compound	case	theory	remark	result
amorphous Si3N4 with 4.3 NH2 and 4.3 NH per nm²	reaction N-H* + MoCl5 → N-MoCl4* + HCl at a full inhibitor layer of methanesulfonic acid (bound by MeSO3H + NH2* → CH3SO3* + NH3; 3.4 per nm²), less one molecule per cell,, 1.16 nm² cell, gas at 10 Pa	transition-state theory on r2SCAN+rVV10	not checked against measurements; its edge-sharing tetrahedra may be unusually reactive; one patch of a glass that a learned potential made; the slab has a lower form; with estimated vibrations	log10 of the net rate per site in s⁻¹ at 250 °C, for this reaction in the absence of competing ones -1.2; log10 of the net rate per site in s⁻¹ at 400 °C, for this reaction in the absence of competing ones -0.6; log10 of the net rate per site in s⁻¹ at 550 °C, for this reaction in the absence of competing ones -0.2
a-SiO₂ with an OH site density of 4.1 sites/nm²	reaction O-H* + Ru(EtCp)(dmpd) → O-Ru(EtCp)* + Hdmpd (Ru(EtCp)(dmpd) = (2,4-dimethylpentadienyl)(ethylcyclopentadienyl)ruthenium) at a full inhibitor layer of butylphosphonic acid (bound by BuPO3H2 + OH* → PC4H10O3* + H2O; 3.4 per nm²), less one molecule per cell,, 1.45 nm² supercell, gas pressure 10 Pa	transition-state theory on HSE06-D3(BJ)//r2SCAN+rVV10	not checked against measurements; an unconfirmed saddle; one patch of a glass that a learned potential made; the slab has a lower form; with estimated vibrations	log10 of the net rate per site in s⁻¹ at 150 °C, for this reaction in the absence of competing ones -13.3; log10 of the net rate per site in s⁻¹ at 250 °C, for this reaction in the absence of competing ones -11.1; log10 of the net rate per site in s⁻¹ at 350 °C, for this reaction in the absence of competing ones -9.6
bare Ru(0001)	reaction Hf(NMe2)4 → C8H23HfN4* + H* (by C-H scission; Hf(NMe2)4 = tetrakis(dimethylamido)hafnium) at a full inhibitor layer of chlorotrimethylsilane (bound by SiMe3Cl → SiC3H8Cl* + ½ H2; 1.9 per nm²), 1.57 nm² cell, gas at 10 Pa	transition-state theory on rev-vdW-DF2//r2SCAN+rVV10	not checked against measurements; an unconfirmed saddle; assumes that the H is carried off; other bonds change too; the inhibitors move aside, over an unknown barrier; with estimated vibrations	log10 of the net rate per site in s⁻¹ at 150 °C, for this reaction in the absence of competing ones 4.1; log10 of the net rate per site in s⁻¹ at 250 °C, for this reaction in the absence of competing ones 4.1; log10 of the net rate per site in s⁻¹ at 350 °C, for this reaction in the absence of competing ones 4.0
a-HfO₂ with an OH site density of 6.7 sites/nm²	reaction O-H* + GeH4 → O-GeH3* + H2, 1.19 nm² supercell, gas pressure 10 Pa	transition-state theory on HSE06-D3(BJ)//r2SCAN+rVV10	r2SCAN+rVV10 missed its lab check on sticking probabilities; one patch of a glass that a learned potential made	log10 of the net rate per site in s⁻¹ at 150 °C, for this reaction in the absence of competing ones -12.6; log10 of the net rate per site in s⁻¹ at 250 °C, for this reaction in the absence of competing ones -10.1; log10 of the net rate per site in s⁻¹ at 350 °C, for this reaction in the absence of competing ones -8.4; log10 of the net rate per site in s⁻¹ at 450 °C, for this reaction in the absence of competing ones -7.1